Task: estimate the PBEsol on HSE06 geometries result for the (Ge_Al + Oᵢ) complex in α-alumina (space group R3̄c, No. 167) (charge 0, spin 1/2, about C1 symmetry, nucleus: Al with 6 O at 1.82 to 2.13 Å, 1.85 Å from the atom with the most spin) (remark: this charge is never the stable one).
Answer: ²⁷Al quadrupolar coupling constant -8.87 MHz and net unpaired spin inside the atomic Voronoi polyhedron -0.004 electrons